First-principles data

1. ordered Mg0.5Zn0.5SiO3 (#146): HSE06@PBE computed band gap 6.96 eV
2. InGa3Se2S2 (P3m1), +3% biaxial strain in the (0001) plane: PBE+D3 computed band gap 0.34 eV
3. LiHS (#40), shear strain of +2.25% between the [001] and [010] directions: GW (G0W0@PBE) computed band gap 5.77 eV
4. Ge2SbAsTe5 (#156), -0.8% biaxial strain parallel to (0001): rev-vdW-DF2 (remark: doubtful: the gap is so narrow that the bands may be crossed or inverted) computed band gap 0.14 eV
5. ordered Mg0.5Cd0.5PbO3 (#146): DFT (PBE) (remark: doubtful) computed band gap 0.34 eV
6. K3LaBr6 (#225): HSE06@PBE computed band gap 4.85 eV
7. CrN (#187), +2.4% biaxial strain parallel to (11-20): DFT (PBEsol) computed band gap 0.00 eV
8. NbReS4, freestanding sheet, in-plane strain: +2.4%, biaxial: DFT (r2SCAN) computed band gap 0.81 eV
9. ZnAl2SiO6 (#164): DFT-LDA computed band gap 0.60 eV
10. ordered Mg0.5Zn0.5Cu3 (#123), +1.6% biaxial strain parallel to (110): DFT (PBEsol) computed band gap 0.00 eV
11. Bi2Te3, sheet: DFT-LDA computed band gap 1.01 eV
12. NiAu7 (#225): DFT-LDA computed band gap 0.00 eV